Computed values

When ZrCrRh2 [Pmmm] is calculated with r²SCAN, the density is 9.227 g/cm^3, the mean NN distance is 2.743 angstrom, the lattice parameter along the a axis is 3.570 angstrom, the length of lattice vector b is 4.165 angstrom, the lattice constant c is 4.224 angstrom and the Cr-site bond length averaged over the 12 nearest neighbours is 2.825 angstrom.

When YInCl₆ [#15] is calculated with r2SCAN+D3(BJ), the density is 3.071 g/cm^3, the mean NN distance is 2.568 angstrom, the lattice parameter along the a axis is 12.08 angstrom, the length of lattice vector b is 11.50 angstrom, the lattice constant c is 6.588 angstrom and the conventional unit cell angle β is 100.4 deg.

We ran HSE on PbMnZnF₆ [#149] and found that its density is 5.340 g/cm^3, its mean NN distance is 2.109 angstrom, its lattice parameter along the a axis is 5.503 angstrom, its lattice constant c is 5.235 angstrom and its Pb-site bond length averaged over the 6 nearest neighbours is 2.492 angstrom.

We ran HSE06+D3 on BiTe2I4 [P-1] and found that its density is 5.173 g/cm^3, its mean NN distance is 2.937 angstrom, its lattice parameter along the a axis is 7.870 angstrom, its length of lattice vector b is 8.283 angstrom, its lattice constant c is 9.906 angstrom and its average first-shell bond length around the I site is 3.083 angstrom.

We ran r2SCAN+D3(BJ) on C₄H₄Cl₂HgN₂ [#15] and found that its density is 3.464 g/cm^3, its mean NN distance is 1.462 angstrom, its lattice parameter along the a axis is 10.01 angstrom, its length of lattice vector b is 12.97 angstrom, its lattice constant c is 7.130 angstrom and its conventional unit cell angle β is 133.3 deg.

We ran r²SCAN on La₂Co₂Pb [#166] and found that its density is 6.678 g/cm^3, its mean NN distance is 2.673 angstrom, its lattice parameter along the a axis is 4.449 angstrom, its lattice constant c is 26.23 angstrom and its Pb-site bond length averaged over the 6 nearest neighbours is 2.641 angstrom.

We ran r²SCAN on RuGa₂Al₆ [#189] and found that its density is 4.699 g/cm^3, its mean NN distance is 2.578 angstrom, its lattice parameter along the a axis is 7.099 angstrom, its lattice constant c is 3.258 angstrom and its Ru-site bond length averaged over the 9 nearest neighbours is 2.563 angstrom.

When Sr4TeSe3 [P4/mmm] is calculated with HSE, the density is 4.549 g/cm^3, the mean NN distance is 3.135 angstrom, the lattice parameter along the a axis is 4.523 angstrom, the lattice constant c is 12.76 angstrom and the Te-site bond length averaged over the 6 nearest neighbours is 3.231 angstrom.

We ran r²SCAN on Hf₂Zr₂NbN₅ [#166] and found that its density is 10.04 g/cm^3, its mean NN distance is 2.244 angstrom, its lattice parameter along the a axis is 3.201 angstrom, its lattice constant c is 39.29 angstrom and its Zr-site bond length averaged over the 6 nearest neighbours is 2.297 angstrom.

We ran GGA-PBEsol on Ru₄Cu₂NiAl₇ [#12] and found that its density is 7.184 g/cm^3, its mean NN distance is 2.510 angstrom, its lattice parameter along the a axis is 12.93 angstrom, its length of lattice vector b is 4.097 angstrom, its lattice constant c is 8.737 angstrom and its conventional unit cell angle β is 128.9 deg.

We ran r²SCAN on Ba₂FePtO₆ [#225] (+0.8% biaxial strain in the (110) plane) and found that its density is 7.834 g/cm^3, its mean NN distance is 2.177 angstrom, its shortest bond length from O to its first coordination sphere is 2.012 angstrom, its maximum first-shell bond length around oxygen is 2.040 angstrom and its lattice strain perpendicular to the (110) planes is -0.587 %.

We ran HSE06+D3 on Y2H2FBr3 [P3m1] and found that its density is 4.596 g/cm^3, its mean NN distance is 2.465 angstrom, its lattice parameter along the a axis is 3.734 angstrom, its lattice constant c is 13.12 angstrom and its Y-site bond length averaged over the 3 nearest neighbours is 2.156 angstrom.

We ran r²SCAN on Fe₃In₄ [#12] and found that its density is 7.645 g/cm^3, its mean NN distance is 2.643 angstrom, its lattice parameter along the a axis is 12.70 angstrom, its length of lattice vector b is 4.298 angstrom, its lattice constant c is 5.352 angstrom and its conventional unit cell angle β is 111.2 deg.

When Pb₂Zn₃SnS₆ [#156] is calculated with GGA-PBEsol, the density is 5.962 g/cm^3, the mean NN distance is 2.534 angstrom, the lattice parameter along the a axis is 3.837 angstrom, the lattice constant c is 20.13 angstrom and the Zn-site bond length averaged over the 6 nearest neighbours is 2.697 angstrom.

We ran r²SCAN on TaCr₂AlC₂ [#194] and found that its density is 7.876 g/cm^3, its mean NN distance is 2.160 angstrom, its lattice parameter along the a axis is 3.026 angstrom, its lattice constant c is 17.86 angstrom and its Ta-site bond length averaged over the 6 nearest neighbours is 2.222 angstrom.

When PbI4 [I-42m] is calculated with r2SCAN+D3(BJ), the density is 5.178 g/cm^3, the mean NN distance is 2.790 angstrom, the lattice parameter along the a axis is 6.149 angstrom, the lattice constant c is 12.12 angstrom and the Pb-site bond length averaged over the 4 nearest neighbours is 2.790 angstrom.